{"compound": "HfSnS2Te2", "space_group": "Pm", "system": "sheet, 1 layer", "method": "PET-OMat-S (machine-learned potential)", "remark": "doubtful: it includes the strain energy of another functional's geometry", "formation energy from the elements [eV/atom]": -0.69}
{"compound": "Na₆O₂BrCl", "space_group": "#225", "method": "DFT-r2SCAN", "effective mass of electrons [m0]": 0.35}
{"compound": "TiSnSe₄O₁₂", "space_group": "#2", "method": "DFT-PBE", "remark": "doubtful: it includes the strain energy of another functional's geometry", "formation energy from the elements [eV/atom]": -1.24}
{"compound": "Li₂ZnOSe", "space_group": "#123", "system": "neutral missing O atom (V_O), 40-site supercell, all Δμ = 0 relative to the elemental phases", "method": "SevenNet-0 (machine-learned potential)", "formation energy E_f [eV]": 4.30}
{"compound": "ZrSnGeSiO8", "space_group": "I-4", "method": "LAK", "remark": "doubtful: it includes the strain energy of another functional's geometry", "ΔE_mix vs. I4̄ Zr₂GeSiO₈ and I4̄ Sn₂GeSiO₈ [meV per atom]": -6.877}
{"compound": "Ti₃Pt₃Ge₂Si", "space_group": "#119", "method": "PET-OMat-S+D3(BJ) (machine-learned potential)", "lowest ω_opt(Γ) (< 0 if imaginary) [cm⁻¹]": 87.05}
{"compound": "rock-salt AlN(001) surface", "system": "t_film = 18.2 Å", "method": "DFT (LDA)", "remark": "doubtful: it includes the strain energy of another functional's geometry", "surface energy per unit area [J/m²]": 1.71}
{"compound": "zinc-blende InP(110) surface", "system": "t_film = 16.7 Å", "method": "DFT (LDA)", "remark": "doubtful: it includes the strain energy of another functional's geometry", "surface energy per unit area [J/m²]": 0.82, "experiment": "surface energy = 0.86 J/m² (single crystal, (110) face, indentation bend fracture)"}
{"compound": "pyrite-type ZnSe₂", "space_group": "#205", "system": "S substituting for Se (S_Se), 1 of 16 replaced", "method": "DFT-PBEsol", "a-axis length [Å]": 6.217, "doped-site bond distance d_avg, averaged over the 4 nearest neighbours [Å]": 2.478, "relative change in mean atomic volume [%]": -0.971}
{"compound": "InAlAsSb", "space_group": "#156", "method": "PET-OMAD-S (machine-learned potential)", "V/N [Å3/atom]": 28.6}
{"compound": "Y₄Al₂SnPbSi₄", "space_group": "#2", "method": "DFT-r2SCAN", "remark": "doubtful: it includes the strain energy of another functional's geometry", "formation energy from the elements [eV/atom]": -0.51}
{"compound": "HfZrO4", "space_group": "Pc", "system": "N substituting for O (site 2 of 4), 6.25% N", "method": "DFT-PBEsol", "calculated largest spacing between adjacent energy levels near the Fermi level [eV]": 3.135, "calculated energy separation between the highest filled and lowest empty states [eV]": 0.306}
{"compound": "NbW₂S₄Se₂", "space_group": "#8", "system": "Al substituting for W (Al_W) (next to 3 S and 3 Se), 16.7% Al doping", "method": "PBE+D3(BJ)", "a-axis length [Å]": 12.23, "b [Å]": 3.264, "c-axis length [Å]": 9.691, "doped-site bond distance d_avg, averaged over the 6 nearest neighbours [Å]": 2.497, "relative change in mean atomic volume [%]": 1.253}
{"compound": "InGaAlAs₃(112̄0) surface", "space_group": "#156", "system": "t_film = 4.1 Å", "method": "DFT-PBE", "ionization potential [eV]": 5.20}
{"compound": "In₂AsSb", "space_group": "#156", "method": "DFT-r2SCAN", "V/N [Å3/atom]": 31.8}
{"compound": "Cd₂ZnCl₆", "space_group": "#12", "system": "two-dimensional (2D) nanosheet, 2 layers thick", "method": "PBE+D3(BJ)", "ionization potential [eV]": 7.90}
{"compound": "B20 RhSi", "space_group": "P213", "method": "DFT-PBE", "a-axis length [Å]": 4.718, "ρ [g/cm3]": 8.287, "average nearest-neighbor distance [Å]": 2.498, "shortest interatomic distance [Å]": 2.498, "experiment": "a = 4.676 Å (FeSi type (B20)), density = 8.5 g/cm³ (B20, X-ray density)"}
{"compound": "CrTaC₂(101̄0) surface", "space_group": "#166", "system": "t_film = 5.3 Å", "method": "DFT-PBE", "magnetic moment per atom [Bohr magnetons per atom]": 0.06}
{"compound": "SnCO₄", "space_group": "#82", "method": "DFT-PBE", "formation energy from the elements [eV/atom]": -1.20}
{"compound": "monoclinic InSe", "space_group": "C2/m", "system": "sheet, 3 layers", "method": "PBE+D3(BJ)", "ionization potential [eV]": 5.47}
{"compound": "Na3Au3Sb2", "space_group": "R-3m", "method": "DFT-PBE", "ρ [g/cm3]": 7.281, "average nearest-neighbor distance [Å]": 2.968, "a-axis length [Å]": 5.821, "c-axis length [Å]": 21.07, "average distance d_avg from Na to the 14 nearest atoms [Å]": 3.551}
{"compound": "Ga3As2Sb", "space_group": "Imm2", "method": "PET-OMAD-S (machine-learned potential)", "V/N [Å3/atom]": 24.5}
{"compound": "NbW₃S₄Se₄", "space_group": "#6", "system": "neutral S antisite on the W site (S_W) (site 1 of 3), 24-atom simulation cell", "method": "TPSS", "average DOS within approximately ±0.4 eV of the Fermi level [states/eV per atom]": 0.384}
{"compound": "Cd₈Se₄Te₃S", "space_group": "#160", "method": "Stillinger-Weber (force field)", "V/N [Å3/atom]": 29.6}